Calculated properties

| crystal | symmetry | method | result | experimental value |
|---|---|---|---|---|
| Na2CO3 | C2/c | r2SCAN, of the electrons alone, at long wavelengths | index of refraction (n) 1.419; birefringence 0.122 | Na2CO3 (phase not stated): refractive index 1.535 (at 589 nm, anisotropic crystal) |
| AcN | Fm-3m | r2SCAN with spin-orbit coupling | E_inv (r2SCAN, negative for inverted bands) -0.24 eV | - |